We ran PET-MAD-S 1.6 (machine-learned potential) on CS2Sc4Se (Cmmm) and found that its shear modulus (Hill average) is 71.00 GPa, its Young's modulus (Hill average) is 171.9 GPa, its highest zone-centre vibration of the computed cell is 461.6 cm⁻¹, its energy of mixing from Sc4CSe3 and Sc4CS3 in the Cmmm structure is -26.75 meV/atom, its Poisson's ratio (Hill average) is 0.210 and its longitudinal speed of sound in a polycrystal is 6.901 km/s. When the (100) surface of Sc2Co2Zn (Immm) (11.8 Å film) is calculated with rev-vdW-DF2 (remark: doubtful: it includes the strain energy of another functional's geometry), the surface energy is 1.83 J/m². We ran r2SCAN+rVV10 on BaI6SrTl2 (R3) (remark: doubtful: it includes the strain energy of another functional's geometry) and found that its energy of formation is -1.67 eV per atom. When a neutral Au-on-Ag antisite defect (site 1 of 3) in Ag3Au4Bi (Pmma) (32-atom supercell, referenced to the pure elements) is calculated with AM05 (remark: doubtful: it includes the strain energy of another functional's geometry), the defect formation energy is 0.05 eV. We ran HSE06 hybrid DFT on La3MoO6 (R-3) (remark: not the ground state; doubtful: two programs disagree under PBEsol) and found that its calculated widest gap near the Fermi level is 2.548 eV. When the (1 1 0) surface plane of cobalt(II) chromate (Cmcm) (13.4 Å slab) is calculated with r2SCAN+rVV10, the ionization potential is 5.50 eV. We ran GGA-PBEsol on a film, in (010) orientation, of CoFe2Mn3 (about 8 Å thick, orientation given in the ordered crystal's axes, with nickel in place of the outermost manganese) (remark: doubtful) and found that its density of states within about 0.2 eV of the Fermi level is 1.297 states/eV per atom. When the (11-20) surface plane of Hg2Te3Zn (P3m1) (6.7 Å slab) is calculated with HSE06 hybrid DFT, the ionization potential is 5.47 eV. We ran CAM-B3LYP on F2MnO8P2V (P-1) and found that its calculated widest gap near the Fermi level is 5.556 eV, its calculated gap between filled and empty levels is 5.556 eV and its largest spin moment on one atom is 3.470 μB. When the (100) surface of NiCu (Pnma) (3.5 Å film) is calculated with r2SCAN meta-GGA, the density of states within about 0.2 eV of the Fermi level is 0.724 states/eV per atom, the spin polarisation near the Fermi level is -58.91 % and the largest spin moment on one atom is 0.863 μB. When Li substituting for Ni in NiWO4 (P2/c) (1 in 4) is calculated with GGA-PBEsol (remark: not the ground state; doubtful: two programs disagree under PBEsol), the net spin moment of the cell is 5 μB. When lithia (P42/mnm) is calculated with mTASK, the calculated smallest direct gap is 6.508 eV. We ran HSE06 hybrid DFT on a neutral Zn vacancy (next to 10 Pt and 2 Zn) in Pt5Zn3 (Cmmm) (simulation box of 32 atoms) and found that its density of states within about 0.4 eV of the Fermi level is 0.414 states/eV per atom. When the (010) surface of Mg2GeSiO6 (P21/c) (5.0 Å film) is calculated with MS0, the electron affinity is 2.96 eV. When the (1 0 0) surface plane of F4Fr2Mg (I4/mmm) (10.5 Å slab) is calculated with PET-MAD-S 1.6 (machine-learned potential), the surface energy is 0.35 J/m². We ran HSE06 hybrid DFT on Ca2Zn3 (Immm) and found that its bulk modulus is 39 GPa.